First-principles data

According to GGA-PBEsol, NiCu₃Ti₁₂ [I4/mmm, No. 139] has a V/N of 15 Å³ per atom.
At the GGA-PBEsol level, Co₂TaY₂ [Immm, No. 71] ((001) plane strained biaxially by +1.5%) shows a V/N of 19 Å³ per atom.